formula, system, functional, remark, result
Nb2Se(100) [C2/m]/SrSb2O6(11-20) [P-31m] junction, -, r2SCAN+rVV10, this method failed a lab check: work of separation, work of separation per unit area 2.43 J m-2
TaV2/3C-SiC(110), -, r2SCAN, -, specific interface energy γi 1.09 J m-2
Sb/BP(001), -, r2SCAN with HSE06 band edges, this method failed a lab check: a barrier's change between two contacts on one III–V crystal; this method failed a lab check: a barrier's change between two nitrides or other such compounds on Si or Ge, ΦBn 0.74 eV; ΦBp 1.21 eV
RuSb/diamond(111), -, r2SCAN with HSE06 band edges, this method failed its lab check, ΦBn 4.23 eV; ΦBp 1.06 eV
CuAlS2(101) [I-42d] on an YScO3(001) [Pnma] substrate, -, r2SCAN+rVV10 with HSE06 band edges, -, valence band offset ΔEv (positive if lower in the substrate) 2.62 eV; conduction band offset ΔEc (positive if lower in the substrate) -0.55 eV
I-42d CuInS2(110) on F-43m CuCl(110), -, r2SCAN+rVV10, -, work of separation per unit interface area 0.81 J m-2; min. cross-interface atomic distance 2.18 Å; interface dipole 0.00 eV
Zr2Cu on 3C-SiC(110), -, r2SCAN, -, specific interface energy γi 1.35 J m-2
GaN/a-Mg0.9Hf0.1O0.67N0.29 interface, -, r2SCAN, a learned potential made the glass, volumetric mass density of the gate dielectric 3.838 g/cm^3; electronic contribution to the insulator's dielectric constant 3.735
Y2C(0001) [R-3m]/Si(110) [Fd-3m] junction, -, r2SCAN+rVV10, -, smallest cross-interface atomic separation 2.78 Å; interface dipole -1.16 eV
Fm-3m HfN(100) on Pnnm PtO2(110), -, r2SCAN+rVV10, -, smallest cross-interface atomic separation 2.14 Å; interface dipole -5.11 eV
"a-HfO2/largely disordered LuRh interface, with 4.5 O/nm² at the interface", -, r2SCAN, a learned potential made the glass, electrode work function (WF) after interface cleavage 3.833 eV
substitutional In on Ge or Si sites at the Si0.5Ge0.5/Ge(001) interface, 1.55×10¹⁴ per cm², r2SCAN, the alloy is an ordered stand-in, relative energy (Ge site in bulk-like Si0.5Ge0.5 vs. main interface site) 0.25 eV; relative energy (Si site in bulk-like Si0.5Ge0.5 vs. main interface site) 0.22 eV
P63/mmc Zr(10-11) on R-3m TlBiTe2(01-12), -, r2SCAN+rVV10, -, smallest cross-interface atomic separation 2.85 Å; interface dipole -1.07 eV
CuAl/GaAs(001), -, r2SCAN, -, specific interface energy γi 0.94 J m-2
Pr(0001) [P63/mmc]/MoS2(0001) [R3m] junction, -, r2SCAN+rVV10, -, smallest cross-interface atomic separation 2.83 Å; interface dipole -1.46 eV
PdCoO2(01-12) [R-3m]/Zn2SnO4(100) [Imma] [spinel (110)] junction, -, r2SCAN+rVV10, this method failed a lab check: work of separation, work of separation per unit area 1.37 J m-2
O as an interstitial at the interface of Ge on Si(110), 1.59×10¹⁴ per cm², r2SCAN, -, E(interstitial in Si interior) − E(main interface site) 0.03 eV; ΔE (main interface site → interfacial interstitial site) 0.00 eV; E(interstitial in Ge interior) − E(main interface site) 1.59 eV
F-43m InP(110) on P21 Te2O5(001), -, r2SCAN+rVV10, -, work of separation per unit area 0.85 J m-2; smallest cross-interface atomic separation 1.62 Å; interface dipole -0.64 eV
W5Si3(101) [I4/mcm]/MoO2(10-1) [P21/c] junction, -, r2SCAN+rVV10, -, work of separation per unit area 2.74 J m-2; smallest cross-interface atomic separation 1.73 Å; contact potential across the interface -0.14 eV
"CdSiAs2(101) [I-42d] on an AgInS2(101) [I-42d] substrate, fit 2", -, HSE06, this method missed its lab check, valence band offset ΔEv (positive if lower in the substrate) 0.33 eV; conduction band offset ΔEc (positive if lower in the substrate) 0.33 eV
PdS2 on ZrSeS, -, r2SCAN+rVV10, -, adhesion energy 14.61 meV Å⁻²; interlayer separation 3.16 Å; interface dipole -0.124 eV
amorphous La0.7Ti0.3O1N0.43 on GaN, -, r2SCAN, a learned potential made the glass, volumetric mass density of the gate dielectric 5.390 g/cm^3; electronic contribution to the insulator's dielectric constant 4.971
SiO2(101) [P41212]/GaSe monolayer junction, -, r2SCAN+rVV10, this method missed its lab check, "out-of-plane optical permittivity ε∞,⊥ of the film 2.25"
Ta(110) [Im-3m] on top of SeO2(100) [P42/mbc], -, r2SCAN+rVV10 with HSE06 band edges, this method failed a lab check: a barrier's change between two metals on one substrate, ΦBn 1.80 eV; ΦBp 3.22 eV
Sr/InAlP2(110), -, r2SCAN, -, specific interface energy γi -2.15 J m-2
RuO2(100) [P42/mnm]/CuInTe2(110) [I-42d] junction, -, r2SCAN+rVV10, this method failed a lab check: work of separation, work of separation per unit area 0.92 J m-2
a-ZrO2/Re3Ta interface, -, r2SCAN with HSE06 band edges, a learned potential made the glass; doubtful, ΦBp 3.804 eV
Sr(10-11) [P63/mmc]/Pb2ZrTiO6(110) [I4mm] [perovskite (100)] junction, -, r2SCAN+rVV10, this method failed a lab check: work of separation, work of separation per unit area 2.14 J m-2
HfZrO4(001) [P21] [ferroelectric hafnia (100)] on a CaZnF4(001) [I41/a] substrate, -, r2SCAN+rVV10 with HSE06 band edges, -, valence band offset ΔEv (positive if lower in the substrate) 1.93 eV; conduction band offset ΔEc (positive if lower in the substrate) -0.17 eV
Nb3Te/Si(110), -, r2SCAN with HSE06 band edges, this method failed its lab check, ΦBn 0.51 eV; ΦBp 0.60 eV
crystalline Nb3YN4 on amorphous HfSiO4 with 2 O/nm² between them, -, r2SCAN with HSE06 band edges, a learned potential made the glass; doubtful, ΦBp 4.236 eV
GaN/a-Lu0.8Hf0.2O1.6 interface, -, r2SCAN with hybrid band edges, a learned potential made the glass; this method failed a lab check: barrier for electrons, conduction band offset ΔEc (positive if lower in the semiconductor) 1.299 eV